initially bare TiN(100), then modified (N replaced by 2 O: 1.4 per nm²), recoil ejection of TiO from the surface, kick along the outward normal to the group TiO as a whole, which has 4 Ti-N and 1 Ti-O bonds to the surface and whose Ti lies 1.65 Å below the highest atom, 0.71 nm² cell at 0 K, one trajectory after a recoil of 7.51 eV
functional: r2SCAN molecular dynamics
magnetisation integrated within the TiO group's atomic spheres at t = 12.66 fs: 0.00 Bohr magnetons
magnetisation integrated within the TiO group's atomic spheres at t = 23.31 fs: 0.59 Bohr magnetons
magnetisation integrated within the TiO group's atomic spheres at t = 39 fs: 0.82 Bohr magnetons
magnetisation integrated within the TiO group's atomic spheres at t = 58.65 fs: 1.01 Bohr magnetons
magnetisation integrated within the TiO group's atomic spheres at t = 86.72 fs: 1.09 Bohr magnetons
magnetisation integrated within the TiO group's atomic spheres at t = 123.21 fs: 1.13 Bohr magnetons